{"compound": "SiGe", "space_group": "Cm", "method": "GFN1-xTB (tight binding)", "shear modulus (Hill average) [GPa]": 37.84, "Young's modulus (Hill average) [GPa]": 97.54}
{"compound": "In3La3TlGa2", "space_group": "P-6", "method": "PET-OMAD-S (machine-learned potential)", "shear modulus (Hill average) [GPa]": 26.11, "Young's modulus (Hill average) [GPa]": 67.97, "elastic constant C11 [GPa]": 87.39, "elastic constant C12 [GPa]": 33.50, "elastic constant C13 [GPa]": 47.02, "elastic constant C33 [GPa]": 84.79}
{"compound": "TiSi5N8", "space_group": "F-43m", "method": "PET-OMAD-S (machine-learned potential)", "shear modulus (Hill average) [GPa]": 153.3, "Young's modulus (Hill average) [GPa]": 387.4, "elastic constant C11 [GPa]": 406.6, "elastic constant C12 [GPa]": 205.7, "elastic constant C44 [GPa]": 203.6, "Poisson's ratio (Hill average)": 0.263}
{"compound": "ZrVN2", "space_group": "P-6m2", "method": "PET-OMat-S (machine-learned potential)", "shear modulus (Hill average) [GPa]": 113.9, "Young's modulus (Hill average) [GPa]": 296.6, "elastic constant C11 [GPa]": 426.8, "elastic constant C12 [GPa]": 139.6, "elastic constant C13 [GPa]": 154.1, "elastic constant C33 [GPa]": 514.4}